First-principles data

- Sr$_{3}$Ni$_{4}$Cu$_{4}$ (space group I$\bar{4}$2m, no. 121), substitutional Au impurity at the Cu site, sublattice concentration 1/12: PET-OMat-S (machine-learned potential) ΔE$_{sub}$ -0.99 eV
- Sc$_{3}$Ir$_{2}$Ga$_{3}$ (space group P31m, no. 157), substitutional Hf impurity at the Sc site, sublattice concentration 1/9: OFR2 (remark: doubtful: it includes the strain energy of another functional's geometry) ΔE$_{sub}$ 0.00 eV
- Ba$_{2}$YO$_{3}$F (space group P4/nmm, no. 129), substitutional Ca impurity at the Ba site (5-fold site), sublattice concentration 1/8: GGA-PBEsol ΔE$_{sub}$ 0.29 eV
- ordered Ga$_{0.8}$Al$_{0.2}$Sb (space group I$\bar{4}$m2, no. 119), substitutional Se impurity at the Sb site (site 1 of 3), sublattice concentration 1/15: GGA-PBEsol ΔE$_{sub}$ -0.11 eV